Calculated properties

A surface Rh atom (bonded to 9 Rh, and to Cl of the adsorbate; level with the adsorbate-free surface's top heavy atom; one of 6 alike) beside reacted WCl6 (split into Cl5W (on Rh) and Cl (on Rh)) on Rh(111) (clean surface) (surface coverage 1.01 nm⁻²) was studied in r2SCAN ΔSCF on r2SCAN+rVV10 geometries (remark: its lab check passed, but had no case like this; other products may be lower), where its core-level Rh 3d5/2 binding energy (from the Fermi level, calibrated to one measured line) equals 306.88 eV, its core-level Rh 3d5/2 binding-energy shift (relative to the substrate's own line) equals -0.34 eV, its initial-state part of the Rh 3d5/2 shift (relative to the substrate's own line) equals -0.41 eV and its final-state (screening) part of the Rh 3d5/2 shift (relative to the substrate's own line) equals 0.07 eV.